Fe2PtNi4 [Cm, monoclinic] / PET-OMat-S (machine-learned potential) / shear modulus (VRH average): 83.18 GPa / isotropic Young's modulus in the Voigt–Reuss–Hill (VRH) scheme: 210.0 GPa / ν (Hill average): 0.263 / longitudinal wave velocity of the polycrystalline aggregate: 4.885 km/s / S-wave velocity of the polycrystalline material: 2.772 km/s / θD from elastic constants: 402.3 K
SrInN [P4/nmm, tetragonal] / PET-MAD-S 1.6 (machine-learned potential) / shear modulus (VRH average): 40.67 GPa / isotropic Young's modulus in the Voigt–Reuss–Hill (VRH) scheme: 100.3 GPa / elastic constant C11: 103.3 GPa / elastic constant C12: 38.57 GPa / elastic constant C13: 32.49 GPa / elastic constant C33: 157.4 GPa
Cu4InSn2Bi [Pmm2, orthorhombic] / MACE-MPA-0 (machine-learned potential) / shear modulus (VRH average): 20.47 GPa / isotropic Young's modulus in the Voigt–Reuss–Hill (VRH) scheme: 55.54 GPa / highest Γ-point phonon frequency of the simulation cell: 197.6 cm⁻¹ / energy of mixing ΔE_mix (reference states: Cu4Sn3Bi and Cu4In3Bi, both in space group Pmm2): -5.868 meV atom⁻¹ / ν (Hill average): 0.357 / longitudinal wave velocity of the polycrystalline aggregate: 3.290 km/s
spinel CdAl2O4 / MACE-MPA-0 (machine-learned potential) / shear modulus (VRH average): 64.20 GPa / isotropic Young's modulus in the Voigt–Reuss–Hill (VRH) scheme: 170.7 GPa / elastic constant C11: 206.1 GPa / elastic constant C12: 146.4 GPa / elastic constant C44: 106.5 GPa / ν (Hill average): 0.329
MgSc2Se4 [P-42m] / HSE / shear modulus (VRH average): 10.65 GPa / isotropic Young's modulus in the Voigt–Reuss–Hill (VRH) scheme: 28.33 GPa / elastic constant C11: 36.59 GPa / elastic constant C12: 25.48 GPa / elastic constant C13: 23.17 GPa / elastic constant C33: 34.40 GPa
Y2ScWHf3N8 [C2/m, monoclinic] / MACE-MPA-0 (machine-learned potential) / shear modulus (VRH average): 127.0 GPa / isotropic Young's modulus in the Voigt–Reuss–Hill (VRH) scheme: 315.3 GPa / highest Γ-point phonon frequency of the simulation cell: 586.8 cm⁻¹ / energy of mixing ΔE_mix (reference states: Sc3WHf3N8 and Y3WHf3N8, both in space group R-3m): 15.63 meV atom⁻¹ / ν (Hill average): 0.242 / longitudinal wave velocity of the polycrystalline aggregate: 6.395 km/s
Cd3ZnHg2O6 [C2/m, monoclinic] / GGA-PBEsol / shear modulus (VRH average): 20.37 GPa / isotropic Young's modulus in the Voigt–Reuss–Hill (VRH) scheme: 54.55 GPa / highest Γ-point phonon frequency of the simulation cell: 625.9 cm⁻¹ / ν (Hill average): 0.339 / longitudinal wave velocity of the polycrystalline aggregate: 3.092 km/s / S-wave velocity of the polycrystalline material: 1.526 km/s
Pd4Si [Fdd2, orthorhombic] / MACE-MPA-0 (machine-learned potential) / shear modulus (VRH average): 28.79 GPa / isotropic Young's modulus in the Voigt–Reuss–Hill (VRH) scheme: 80.30 GPa / ν (Hill average): 0.395; vs experiment: Pd4Si (amorphous): shear modulus 35 GPa, Young's modulus 87 GPa, Poisson's ratio 0.416 (293 K)
AuInBi [P3m1, trigonal] / r²SCAN / shear modulus (VRH average): 11.97 GPa / isotropic Young's modulus in the Voigt–Reuss–Hill (VRH) scheme: 33.94 GPa / elastic constant C11: 87.55 GPa / elastic constant C12: 61.02 GPa / elastic constant C13: 61.36 GPa / elastic constant C33: 77.60 GPa
Na4Al2Sc2Te3Se5 [Cm] / PET-OMat-S (machine-learned potential) / shear modulus (VRH average): 20.99 GPa / isotropic Young's modulus in the Voigt–Reuss–Hill (VRH) scheme: 52.99 GPa / highest Γ-point phonon frequency of the simulation cell: 315.2 cm⁻¹ / energy of mixing ΔE_mix (reference states: Na2AlScTe4 and Na2AlScSe4, both in space group P2/m): 20.30 meV atom⁻¹ / ν (Hill average): 0.262 / longitudinal wave velocity of the polycrystalline aggregate: 3.940 km/s
TiPd5Cu2 [I4/mmm, tetragonal] / EAM (force field) / shear modulus (VRH average): 36.23 GPa / isotropic Young's modulus in the Voigt–Reuss–Hill (VRH) scheme: 100.4 GPa / elastic constant C11: 176.9 GPa / elastic constant C12: 123.2 GPa / elastic constant C13: 139.7 GPa / elastic constant C33: 161.7 GPa
Ca2Pd3 [Cmce, orthorhombic] / PET-OMat-S (machine-learned potential) / shear modulus (VRH average): 24.24 GPa / isotropic Young's modulus in the Voigt–Reuss–Hill (VRH) scheme: 65.03 GPa / ν (Hill average): 0.341 / longitudinal wave velocity of the polycrystalline aggregate: 4.057 km/s / S-wave velocity of the polycrystalline material: 1.992 km/s / θD from elastic constants: 238.7 K
Cu2AlGaSe2Te2 [C2] / HSE / shear modulus (VRH average): 26.86 GPa / isotropic Young's modulus in the Voigt–Reuss–Hill (VRH) scheme: 67.27 GPa / energy of mixing ΔE_mix (reference states: CuAlSeTe and CuGaSeTe, both in space group I212121): 1.754 meV atom⁻¹ / ν (Hill average): 0.252 / longitudinal wave velocity of the polycrystalline aggregate: 3.928 km/s / S-wave velocity of the polycrystalline material: 2.261 km/s
PdPt7Zn3 [Cm, monoclinic] / PET-OMAD-S (machine-learned potential) / shear modulus (VRH average): 55.13 GPa / isotropic Young's modulus in the Voigt–Reuss–Hill (VRH) scheme: 152.1 GPa / highest Γ-point phonon frequency of the simulation cell: 203.8 cm⁻¹ / energy of mixing ΔE_mix (reference states: Pd8Zn3 and Pt8Zn3, both in space group C2/m): -5.135 meV atom⁻¹ / ν (Hill average): 0.379 / longitudinal wave velocity of the polycrystalline aggregate: 4.037 km/s
Mg2Ge3O8 [P63mc, hexagonal] / GGA-PBEsol / shear modulus (VRH average): 71.70 GPa / isotropic Young's modulus in the Voigt–Reuss–Hill (VRH) scheme: 185.9 GPa / elastic constant C11: 323.1 GPa / elastic constant C12: 126.4 GPa
MgZnGeO4 [Cm, monoclinic] / rigid-ion Morse (force field) / shear modulus (VRH average): 26.27 GPa / isotropic Young's modulus in the Voigt–Reuss–Hill (VRH) scheme: 72.79 GPa / highest Γ-point phonon frequency of the simulation cell: 940.3 cm⁻¹ / ν (Hill average): 0.386 / longitudinal wave velocity of the polycrystalline aggregate: 5.608 km/s / S-wave velocity of the polycrystalline material: 2.420 km/s
Mn2HfWO8 [Cmmm, orthorhombic] / GGA-PBEsol (remark: not the ground state) / shear modulus (VRH average): 75.80 GPa / isotropic Young's modulus in the Voigt–Reuss–Hill (VRH) scheme: 194.7 GPa / maximum local spin moment: 3.300 μB / ν (Hill average): 0.284 / longitudinal wave velocity of the polycrystalline aggregate: 5.839 km/s / S-wave velocity of the polycrystalline material: 3.206 km/s
Cd5Zn3S3Se5 [P3m1] / GGA-PBEsol / shear modulus (VRH average): 18.47 GPa / isotropic Young's modulus in the Voigt–Reuss–Hill (VRH) scheme: 50.03 GPa / elastic constant C11: 78.05 GPa / elastic constant C12: 44.13 GPa
SrMgPdSi2 [I-4m2] / SevenNet-0 (machine-learned potential) / shear modulus (VRH average): 25.78 GPa / isotropic Young's modulus in the Voigt–Reuss–Hill (VRH) scheme: 69.07 GPa / elastic constant C11: 102.1 GPa / elastic constant C12: 48.49 GPa / elastic constant C13: 59.26 GPa / elastic constant C33: 111.6 GPa
Sn2GeC [C2/m, monoclinic] / PET-OMAD-S (machine-learned potential) / shear modulus (VRH average): 31.45 GPa / isotropic Young's modulus in the Voigt–Reuss–Hill (VRH) scheme: 82.79 GPa / highest Γ-point phonon frequency of the simulation cell: 599.4 cm⁻¹ / ν (Hill average): 0.316 / hardness (Vickers, empirical estimate): 4.749 GPa / longitudinal wave velocity of the polycrystalline aggregate: 4.344 km/s
AlIn2GaN4 [I-4, tetragonal] / r²SCAN / shear modulus (VRH average): 83.67 GPa / isotropic Young's modulus in the Voigt–Reuss–Hill (VRH) scheme: 215.6 GPa / energy of mixing ΔE_mix (reference states: In3GaN4 and Al3GaN4, both in space group I-42m): 6.893 meV atom⁻¹ / ν (Hill average): 0.288 / hardness (Vickers, empirical estimate): 12.63 GPa / longitudinal wave velocity of the polycrystalline aggregate: 6.801 km/s
Zn8SeTe7 [Pmm2, orthorhombic] / r²SCAN / shear modulus (VRH average): 25.67 GPa / isotropic Young's modulus in the Voigt–Reuss–Hill (VRH) scheme: 65.98 GPa / ν (Hill average): 0.285 / longitudinal wave velocity of the polycrystalline aggregate: 3.914 km/s / S-wave velocity of the polycrystalline material: 2.145 km/s / θD from elastic constants: 235.0 K
Na2Li4W3O12 [P-1] / GGA-PBEsol / shear modulus (VRH average): 10.55 GPa / isotropic Young's modulus in the Voigt–Reuss–Hill (VRH) scheme: 28.75 GPa / highest Γ-point phonon frequency of the simulation cell: 942.6 cm⁻¹ / energy of mixing ΔE_mix (reference states: Li2WO4 and Na2WO4, both in space group R-3): 10.75 meV atom⁻¹ / ν (Hill average): 0.363 / longitudinal wave velocity of the polycrystalline aggregate: 3.384 km/s
Fe2CoNiGe8 [Immm, orthorhombic] / PET-OMat-S (machine-learned potential) / shear modulus (VRH average): 51.58 GPa / isotropic Young's modulus in the Voigt–Reuss–Hill (VRH) scheme: 133.2 GPa / highest Γ-point phonon frequency of the simulation cell: 334.1 cm⁻¹ / energy of mixing ΔE_mix (reference states: FeCoGe4 and FeNiGe4, both in space group Cmmm): 0.324 meV atom⁻¹ / ν (Hill average): 0.291 / longitudinal wave velocity of the polycrystalline aggregate: 5.174 km/s